Task: estimate the r2SCAN result for complex of one oxygen vacancy and 2 hydrogen atoms near the m-HfO$_2$(001)/a-SiO$_2$ interface (defect depth 2.5 Å from interface 1, host m-HfO$_2$) (remark: one site in one model; a metastable level in HSE06; the passivant doesn't stay bonded at the defect; its depth differs with its charge; the same calculation in HSE06 missed its lab check).
Answer: (+4/+3) charge transition level above the VBM of monoclinic HfO$_2$ 1.90 eV and (+3/+2) charge transition level above the VBM of monoclinic HfO$_2$ 0.56 eV